Computed values

[GW (G0W0@PBE)] 2H-Te2W: calculated band gap = 1.1 eV; vs measured: Te2W (1T'): band gap 0.06 eV (monolayer, film, epitaxial, approximate, spin-orbit gap, STS and ARPES)
[MS2] Mo2Ni [Fm-3m]: calculated band gap = 0.0 eV
[PBE] KPb2Cl5 [I4/mcm], at 3 GPa: calculated band gap = 3.6 eV; vs measured: KPb2Cl5 (monoclinic, P21/c) at ambient pressure: band gap 4.79 eV
[PBE0@PBE] ordered Na0.5Li0.5Ta0.5Nb0.5O3 [R3, #146], +2% biaxial strain in the (10-10) plane: calculated band gap = 5.7 eV